Computed values

Task: estimate the DFT-PBEsol result for the (1 0 0) facet of BaAu2GaAl [P4/nmm, tetragonal] (4.6 Å thin film).
Answer: vacuum work function 3.33 eV

Task: estimate the DFT (LDA) result for the (1 1 0) facet of Ta3Mo2Fe [P4/mmm, tetragonal] (8.9 Å thin film).
Answer: vacuum work function 4.53 eV

Task: estimate the hybrid DFT (HSE06) result for the (10-10) facet of MgLaCu [P-62m, hexagonal] (19.8 Å thin film).
Answer: vacuum work function 2.85 eV

Q: What does HISS+SOC give for the (10-10) facet of InBiSe2 [R-3m, rhombohedral] (8.5 Å thin film)?
A: The vacuum work function is 4.19 eV.